First-principles data

Compound  Space group  Case  Functional  Remark  Result
Cr3FeMn2O8  R-3m, rhombohedral  neutral manganese vacancy (V(Mn)), 28-site supercell  r²SCAN  -  calculated widest gap near the Fermi level 0.594 eV; calculated gap between filled and empty levels 0.046 eV
Ge3Si  Pmmn, orthorhombic  tin-for-silicon substitution (Sn(Si)), 12.5% Sn-doped  HSE06  -  lattice constant a 3.997 Å; lattice constant b 7.992 Å; lattice constant c 5.651 Å; mean distance from the doped site to its 4 nearest neighbours 2.589 Å; change in volume per atom 1.906 %
ZrTi5C6  C2/m  (010) surface, 9.3 Å film  PBEsol  -  density of states within about 0.2 eV of the Fermi level 0.432 states/eV per atom
AgPtY  -  (010)-oriented film, thickness ≈ 14 Å, indices referred to the ordered cell  HSE12s  -  calculated band gap 0.0 eV
GaNTa3  Cmcm, orthorhombic  -  r²SCAN  -  energy of formation -0.7 eV per atom
Ti4GaC2  Cmcm  neutral Ti vacancy (14-fold site), 42-atom cell  r²SCAN  -  largest shift of a host atom 0.263 Å
Al2Y3Zn  P4/mmm, tetragonal  silicon-for-aluminum substitution (Si(Al)), on 1 of 8 sublattice sites  WC  doubtful: it includes the strain energy of another functional's geometry  substitution energy -0.3 eV
CrF5K2O  C2/c, monoclinic  -  r2SCAN+rVV10  -  largest spin moment on one atom 0.940 μB
Rh2Yb  Fd-3m, cubic  neutral rhodium-on-ytterbium antisite defect (Rh(Yb)), 24-site supercell  HSE06  -  density of states within about 0.4 eV of the Fermi level 0.756 states/eV per atom; spin polarisation near the Fermi level -7.54 %; largest spin moment on one atom 1.158 μB
(100) F4Pd surface  Fdd2, orthorhombic  13.8 Å thick  LDA  -  work function 8.9 eV
Ba2NbO6Ti  Fm-3m, cubic  neutral barium self-interstitial (Ba(i)), 30-site supercell, all Δμ = 0 relative to the elemental phases  r²SCAN  -  defect formation energy 10.9 eV
antiperovskite InNTi3  -  rhodium-for-indium substitution (Rh(In)), on 1 of 8 sublattice sites  LDA  doubtful  net spin moment of the cell 0.050 μB; largest spin moment on one atom 0.002 μB
BaRh2B2  I4/mmm  neutral H interstitial, 25-atom cell  r²SCAN  -  largest shift of a host atom 0.184 Å
Mg2AuGaSe4  I-42m  -  SG4  doubtful  hole mass (harmonic mean over directions) 0.404 m_e
BrHIY  P-3m1, trigonal  nanosheet, N = 3 layers  rVV10  -  mean electron mass 1.23 electron masses
(10-11) Mo2Nb2V3 surface  R-3m, rhombohedral  11.2 Å thick  MVS  -  density of states within about 0.2 eV of the Fermi level 1.013 states/eV per atom
Hf2Ti4In2C  I4/mmm  (101) surface, 9.8 Å film  PBEsol  -  work function 4.3 eV
Ag3CuSr4Zn2  Cm, monoclinic  -  r²SCAN  -  density of states within about 0.4 eV of the Fermi level 0.506 states/eV per atom; highest zone-centre vibration of the computed cell 200.4 cm⁻¹; energy of mixing from Sr2Cu2Zn and Sr2Ag2Zn in the Immm structure 2.112 meV/atom
γ-Ba4O9Ta2  P63/m, hexagonal  manganese-for-tantalum substitution (Mn(Ta)), on 1 of 4 sublattice sites  BEEF-vdW  -  substitution energy 5.8 eV
Hf2Ir  I4/mmm, tetragonal  -  LDA  doubtful: it includes the strain energy of another functional's geometry  energy of formation -0.6 eV per atom
Mo3S6Se2V  P3m1, trigonal  neutral vanadium-on-sulfur antisite defect (site 6 of 6), 36-site supercell  rVV10  -  mean outward shift of the defect site's first shell of neighbours -0.118 Å; largest shift of a host atom 0.203 Å
Si8C2SnGe5  Fmm2  -  r²SCAN  -  calculated band gap 0.0 eV
Sn2Si3GeSe12  P1  -  PBEsol+D3(BJ)  doubtful: it includes the strain energy of another functional's geometry  energy of mixing from SnGe2Se6 and SnSi2Se6 in the C2/c structure -0.634 meV/atom
LiCaGaF6  P312  (11-20) surface, 10.2 Å film  sX-LDA  -  calculated smallest direct gap 7.577 eV
Au8BaCu4  C2/m, monoclinic  -  HSE06  doubtful  density of states within about 0.4 eV of the Fermi level 0.197 states/eV per atom
Cd4HgSeTe4  Imm2  -  HSEsol  -  calculated band gap 0.9 eV
GaN2Y  P3m1, trigonal  -  rVV10  doubtful  hole mass (harmonic mean over directions) 1.659 m_e
(110) CaSr2 surface  I4/mmm, tetragonal  5.8 Å thick  AM05  doubtful: it includes the strain energy of another functional's geometry  surface energy 0.6 J/m²
(110) Ag2GeHgS2Se2 surface  Fmm2, orthorhombic  5.8 Å thick  r2SCAN+SOC  doubtful: it includes the strain energy of another functional's geometry  surface energy 0.4 J/m²
SrRuIrSi2  I-4m2  Pt substituting for Ru, 1 in 5  OFR2  -  density of states within about 0.4 eV of the Fermi level 0.347 states/eV per atom
Cd2GaLiS4  I-42m, tetragonal  neutral gallium vacancy (V(Ga)), 32-site supercell  LDA  doubtful: the moment doesn't fit the electron count, so bands are partly filled on this k-mesh  calculated widest gap near the Fermi level 1.557 eV; calculated gap between filled and empty levels 0.000 eV
MgHf2C  R3m  -  PET-MAD-S 1.6 (machine-learned potential)  -  volume 18 Å³ per atom